Computed values

MoH2(EtCp)2 adsorbed on Mo(110) precovered with 1.7 (EtCp) per nm², in-plane cell area 1.75 nm²
functional: rev-vdW-DF2
remark: an adsorbate's ring lies on the surface, and has nearly left its metal
shortest bond from adsorbate Mo to surface Mo: 2.66 angstrom
d(C_ads–Mo_surf), shortest: 2.14 angstrom
d(H_ads–Mo_surf), shortest: 1.89 angstrom
length of the longest C-C bond within the adsorbed species: 1.54 angstrom
largest Mo-C bond length inside the adsorbate: 2.37 angstrom
largest Mo-H bond length inside the adsorbate: 1.86 angstrom

MoBr4 adsorbed on the Mo-precovered (19.4 nm⁻²), Si-terminated (112) surface of tetragonal MoSi2, in-plane cell area 1.24 nm²
functional: rev-vdW-DF2
remark: a bond is so stretched that an adsorbate may be little more than its pieces; an adsorbed state may be short-lived; it may split as it lands
shortest bond from adsorbate Mo to surface Mo: 2.34 angstrom
d(Br_ads–Mo_surf), shortest: 2.51 angstrom
largest Mo-Br bond length inside the adsorbate: 2.92 angstrom